Calculated properties

Within r²SCAN on HSE06 geometries, the complex formed by a B dopant on a C site and a vanadium dopant on a Si site in 4H-silicon carbide (4H polytype, charge -1, spin 1/2, on the quasi-cubic site of C and the quasi-cubic site of Si, about Cs symmetry, nucleus: Si with 4 C at 1.86 to 1.90 Å, 3.0 Å from the atom with the most spin, mean of 2 alike) (remark: a mean over unlike nuclei or directions; sensitive to the k-mesh) is found to have a Voronoi spin population of the atom of 0.008 electrons.

Within LDA, wz-AlN:Mg,Ti with 16.7% Mg and 16.7% Ti as percentages of all cation sites ((0001) film at +1% biaxial strain, one quasi-random Al32Mg8Ti8N48 cell, uniform polarization reversal through the layered hexagonal structure) (remark: not checked against measurements) is found to have a polarisation switching barrier of 146.4 meV per formula unit, an energy difference between the reversed and initial states at fixed dopant positions of -2.0 meV per formula unit and a spontaneous polarization Ps (half the switched charge along c) of 118.3 μC cm⁻².

Within rev-vdW-DF2, NO/Rh(111) (methylcyclopentadienyl precoverage 1.9 nm⁻²) (1.57 nm² cell) (remark: this method missed its lab check on clean surfaces; the clean surface's cell may differ in width) is found to have an adsorption energy relative to that on the clean surface (positive = destabilized) of -0.10 eV.

N on O's site near the interface of amorphous Al2O3 on amorphous InGaZn4O7 (5.2 Å into the amorphous Al2O3 from interface 1, at a site bonded to 3 Al) was studied in HSE06 (remark: one site in one model), where its net magnetic moment (spin only) in charge state +1 equals 0.00 μB, its nearest-neighbour distance of the N atom (N–O), q = +1 equals 1.540 angstrom and its IAO charge of the N atom, charge state +1 equals -0.67 e.

Within RPBE//r²SCAN+rVV10, the GaAs(110) surface carrying 8.9 adsorbed hydrogen atoms per nm², with no adsorbates beforehand (1.35 nm² cell) (remark: r2SCAN+rVV10 missed its lab check on level shifts) is found to have a surface-modification-induced change in vacuum level relative to the electrostatic potential at the slab center of -0.11 eV.

Within LAK with a full core hole on r²SCAN geometries, an O atom (neighbours Zn at 1.87 Å (which has 4 O), Zn at 1.89 Å (4 O), Zn at 1.90 Å (4 O)) in amorphous Ga-Zn oxide (Ga:Zn = 1:5) (defect-free, quenched sample 3, 1 eV broadening, energy scale calibrated to ZnO's measured peak) (remark: such values missed their lab check; a learned potential made the glass) is found to have an O K-edge absorption onset at a cross section of 0.25 Mb of 531.53 eV, an intensity-weighted mean energy of the O K-edge absorption (528–548 eV) of 538.62 eV, a photon energy of the 1st of 3 absorption maxima at the oxygen K edge of 534.7 eV, an O K-edge NEXAFS peak energy (2nd peak out of 3) of 542.4 eV and an energy of the 3rd of 3 peaks in the O K-edge XAS spectrum of 544.3 eV.

Within r2SCAN, argon trapped by the titanium vacancy in titanium monosilicide (Pnma, No. 62) (Ar next to 7 Si and 4 Ti) is found to have a lowest of the three local vibrational mode energies of Ar (host atoms fixed) of 22 meV, an intermediate ħω of the three localized Ar modes in a rigid host lattice of 22 meV and a highest Ar vibrational frequency ħω in the rigid-lattice approximation of 36 meV.

Within RPBE ΔSCF on r²SCAN+rVV10 geometries, a Cl atom (in Cl3Hf; bonded to Hf) of the adsorbed product of the step HfCl4 → HfCl3* + Cl* on adsorbate-free Ta (110) facet (coverage 0.81 per nm²) (remark: not checked against measurements; the product may have lower forms; a charge-transfer final state, so the main line may lie higher) is found to have a Cl 2p3/2 binding energy shift relative to Cl bonded to Hf in gas-phase HfCl4 (work function of the adsorbate-free surface added) of -2.46 eV.

The recoil ejection of H from the surface of H/Si(111) (initially one H atop each surface Si) with 5.2 × 10¹⁴ cm⁻² of added HCl (kick along the outward normal to the H atom, which has 1 H-Si bond to the surface and lies 2.27 Å below the highest atom, 1.15 nm² cell at 0 K, one trajectory after a recoil of 4.203 eV) was studied in r²SCAN molecular dynamics, where its vertical rise Δz of H at 1.94 fs equals 0.54 angstrom, its vertical rise Δz of H at 4.11 fs equals 1.06 angstrom, its vertical rise Δz of H at 6.85 fs equals 1.56 angstrom, its vertical rise Δz of H at 11.13 fs equals 2.05 angstrom, its vertical rise Δz of H at 17.61 fs equals 2.51 angstrom and its vertical rise Δz of H at 29.04 fs equals 3.02 angstrom.

A Si atom (in Cl5Si2; bonded to 2 Cl and Si, and to Si of the surface) of the adsorbed product of the step Si-H* + Si2Cl6 → Si-Si(SiCl3)Cl2* + HCl (SiCl3 = trichlorosilyl) on Si0.5Ge0.5(100)-(2×1):H with one H per dimer atom (coverage 0.82 per nm²) was studied in r²SCAN on r²SCAN+rVV10 geometries (remark: one random arrangement of the alloy; the product may have lower forms), where its ground-state Bader charge of Si equals 1.34 e, its atoms-in-molecules (AIM) charge on Si with the core vacancy present and its charge counted equals 0.33 e and its ΔN_Bader of the adsorbate (core-hole state minus ground state, overestimates charge transfer) equals 0.59.

Gd-doped tetragonal (P42/nmc) ZrO2 with Gd on 12.5% of cation sites and compensating vacancies on 3.12% of O sites (clamped to the polar phase's (001) plane at +2% biaxial strain, in its own lowest orientation, one quasi-random Zr28Gd4O62 cell) was studied in LDA (remark: the same calculation in r2SCAN+rVV10 missed its lab check; the tetragonal cell is distorted, and is tetragonal only on average), where its mean static k value at fixed strain equals 26.6, its clamped out-of-plane static dielectric constant with the c axis lying in the film plane equals 29.1, its smallest principal static relative permittivity, strain-clamped equals 21.3, its ε2^S (static, ε1^S ≤ ε2^S ≤ ε3^S, principal values) equals 27.5 and its maximum principal static dielectric constant, strain-clamped equals 31.1.

A surface Hf atom (bonded to 6 O; 2.3 Å below the adsorbate-free surface's top heavy atom) beside intact adsorbed Hf(NEtMe)4 on hydroxylated monoclinic HfO2(-111), with 2.3 terminal OH, 2.3 bridging OH and 2.3 H2O per nm² (coverage 0.76 per nm²) was studied in HSE06 ΔSCF on r²SCAN+rVV10 geometries (remark: its lab check passed, but had no case like this; its calibration, in a metal, may not carry over; at best metastable, as a reacted form is lower; a bond of the surface opens; less sure for a transition metal in a compound), where its Hf 4f7/2 BE (vs. E_vac of the adsorbate-free surface, one-point calibration to experiment) equals 20.89 eV.

The etch reaction MgF2(s) + C2H6(g) → MgF(C2H5)(g) + HF(g) of bulk crystalline MgF2 (P42/mnm) was studied in RPBE//r²SCAN+rVV10 (remark: only r2SCAN+rVV10 has a lab check's verdict), where its overall reaction energy, normalized per atom removed equals 5.12 eV.

the gas-phase dissociative ionization e⁻ + GaMe2(iPr-amd) → GaMe2 + iPr-amd⁺ (rearranged) + 2 e⁻ (iPr-amd: N,N'-diisopropylacetamidinato) was studied in PBE0-D3(BJ)//ωB97X-D3(BJ) (remark: not checked against measurements), where its thermodynamic threshold energy at 0 K equals 9.75 eV.

The reaction Si-Si + HBr → Si-Br + H-Si of one molecule with one Si-Si bond in silicon (amorphous, hydrogenated, 10 at.% H, cell formula H12Si108) (at one 2.43 Å bond picked for a low product, with the attacked Si bonded to 4 Si, and the leaving Si to 4 Si at angles of 62°, 91° and 119° to the bond) was studied in r²SCAN+rVV10 (remark: this method missed its lab check on reaction energies; a learned potential made the glass; some cells of the glass have a lower form; the molecule falls apart with no barrier), where its reaction energy relative to the gas-phase molecule and the pristine glass (negative = exothermic) equals -1.60 eV.

atomic H adsorbed on Al-terminated RuAl(100) precovered with 1.9 chd per nm² (1.61 nm² cell, chd: 1,3-cyclohexadiene) was studied in r²SCAN+rVV10//rev-vdW-DF2 (remark: the same calculation in rev-vdW-DF2 missed its lab check on clean surfaces; the program warned about an electronic state), where its energy of formation from H2(g) equals -0.39 eV.